Calculated properties

Sc2OsIn (P4/mmm, no. 123); r2SCAN; volume per atom 19.3 Å3/atom
ZnAl2SiP4 (Pmc2_1, no. 26); r2SCAN+rVV10; volume per atom 19.6 Å3/atom
Cs3RbAg4 (Im-3m, no. 229); r2SCAN+rVV10; volume per atom 39.8 Å3/atom
CaLu2Se4 (R-3m, no. 166); HSE06+D3; volume per atom 25.4 Å3/atom
LiCaAl (Pnma, no. 62); r2SCAN; volume per atom 22.9 Å3/atom
Pb2MgMoO6 (Pmn21); r2SCAN; volume per atom 13.1 Å3/atom
ThSbTe (Immm); r2SCAN+D4; volume per atom 32.8 Å3/atom
Tl2BaO2 (R-3m); r2SCANh; volume per atom 23.1 Å3/atom
ScWTcOs (Pmma, no. 51); r2SCAN; volume per atom 15.8 Å3/atom
Hf2BBi (P63/mmc); r2SCAN; volume per atom 19.2 Å3/atom
LiNbO2F2 (C2, no. 5); r2SCAN+rVV10; volume per atom 11.9 Å3/atom
BaTi2Nb2O6 (P4/mmm); r2SCAN+rVV10; volume per atom 12.4 Å3/atom
Li2BaTiTe4 (I-42m, no. 121); r2SCAN; volume per atom 33.1 Å3/atom
LiB3 (I4/mcm, no. 140); r2SCAN; volume per atom 9.3 Å3/atom
NaWB3O8 (P1, no. 1); r2SCAN; volume per atom 12.8 Å3/atom
NbTe4Br (C2/c, no. 15); r2SCAN+D4; volume per atom 31.1 Å3/atom
CaCdTl4 (Cmmm, no. 65); PBEsol; volume per atom 26.7 Å3/atom
PbNb2CCl2 (P-3m1); r2SCAN+rVV10; volume per atom 19.7 Å3/atom
NaPbP (P6_3mc, no. 186); r2SCAN; volume per atom 27.2 Å3/atom
CsRb(BF4)F (P3m1, no. 156); PBEsol; volume per atom 18.5 Å3/atom
VNiP (Pnma, no. 62); r2SCAN; volume per atom 11.5 Å3/atom
Li2Sc2Sb2O (I4/mmm, no. 139); r2SCAN+rVV10; volume per atom 20.3 Å3/atom
BaLa2S4 (I-42d, no. 122); r2SCAN; volume per atom 25.8 Å3/atom
CsIF (I4/mmm); r2SCAN; volume per atom 34.5 Å3/atom